| Formula | Case | Method | Remark | Result |
|---|---|---|---|---|
| theta-Al2O3 | aluminum vacancy, charge +2, spin 3/2, on the Al site with 4 O at a mean 1.77 Å, about C1 symmetry, nucleus: Al with 6 O at 1.85 to 2.00 Å, 1.9 Å from the atom with the most spin, mean of 2 alike | PBEsol on HSE06 geometries | a lower, rearranged state exists; the state is in doubt; the ground state is unsure | ²⁷Al CQ 3.35 MHz; integrated spin magnetization in the atom's Voronoi volume -0.005 electrons |
| clean Si(001)-(2×1) under +1.5% biaxial strain | reaction S (adatom) + Si (top layer) → S (top layer) + Si (adatom) (an adatom's exchange into the top layer), 2.44 nm² supercell | HSE06-D3(BJ)//r²SCAN+rVV10 | not checked against measurements; a bare dimer is flat rather than buckled in some state; a higher saddle may lie on the way; a structure isn't fully relaxed; its electronic state is in doubt; on this stretched face a flat dimer may be lower; the path was followed in a higher electronic state | energy barrier 1.95 eV; barrier for the reverse reaction 0.65 eV |
| rutile GeO2 | hydrogen–vacancy complex (H_{i}–V_{Ge}), charge -2, spin 1/2, about Cs symmetry, nucleus: Ge with 6 O at 1.78 to 1.95 Å, 3.37 Å from the atom with the most spin, mean of 2 alike | HSE | the isotropic part lacks core polarization | ⁷³Ge A-tensor principal component with the smallest absolute value 0.70 MHz; ⁷³Ge A-tensor principal component (second largest in magnitude) 0.91 MHz; principal component of A(⁷³Ge) with the largest absolute value 0.96 MHz |
| ML PtS2 atop polar ML CuInP2S6 | √3×√3 on 1×1 cells, rotated by 30°, the polar layer strained to fit, as the polar layer's dipole switches from away from PtS2 to toward it | r²SCAN+rVV10 | not checked against measurements | area-normalized energy change -2.36 meV/Å^2; change in electrostatic potential difference (top vacuum minus bottom vacuum) 1.079 V; variation of the conduction band offset (CBO), taken as PtS2 minus the polar layer -0.693 eV; Δ[⟨φ⟩(PtS2 atoms) − ⟨φ⟩(polar-layer atoms)] 0.606 V |